Simulation summary

monoclinic Y3Sc3C2 (No. 12), C2/m order with 50% unlike pairs by HSE06 (remark: doubtful: it includes the strain energy of another functional's geometry) → formation enthalpy -0.3 eV atom⁻¹
trigonal HfPt2Se3Te3 (No. 156) by OFR2 (remark: doubtful: it includes the strain energy of another functional's geometry) → formation enthalpy -0.6 eV atom⁻¹
monoclinic LuTi3C3 (No. 9) by r2SCAN+SOC (remark: doubtful: it includes the strain energy of another functional's geometry) → formation enthalpy -0.7 eV atom⁻¹
monoclinic MgCd2SSe2 (No. 8) by PBEsol → formation enthalpy -0.8 eV atom⁻¹
hexagonal Sr3MnN3 (No. 176), spins ferromagnetic by r2SCAN → formation enthalpy -0.9 eV atom⁻¹
tetragonal AuCu8 (No. 139) by MS-B86bl (remark: doubtful: it includes the strain energy of another functional's geometry) → formation enthalpy 0.0 eV atom⁻¹
tetragonal Sr2AlBiO6 (No. 87) by PBEsol → formation enthalpy -2.4 eV atom⁻¹
orthorhombic Ga2SSe2 (No. 71) by WC → formation enthalpy -0.5 eV atom⁻¹
trigonal SnPt4S7Se3 (No. 156) by LDA (remark: doubtful: it includes the strain energy of another functional's geometry) → formation enthalpy -0.5 eV atom⁻¹
V3Pb (Cmcm) by HSE06 → formation enthalpy 0.1 eV atom⁻¹
tetragonal Li2WS4 (No. 121) by r2SCAN-L (remark: doubtful: it includes the strain energy of another functional's geometry) → formation enthalpy -1.0 eV atom⁻¹
orthorhombic Ag2CuSnTe4 (No. 39) by PBEsol → formation enthalpy -0.1 eV atom⁻¹
rhombohedral Ga7NAs6 (No. 160) by PET-OMat-S (machine-learned potential) → formation enthalpy -0.2 eV atom⁻¹
rhombohedral Pb7S5Se2 (No. 166) by PBEsol → formation enthalpy -0.5 eV atom⁻¹
cubic V6PdPt (No. 200) by MACE-MPA-0 (machine-learned potential) → formation enthalpy -0.3 eV atom⁻¹
cubic PtLi7 (No. 225) by r2SCAN → formation enthalpy -0.2 eV atom⁻¹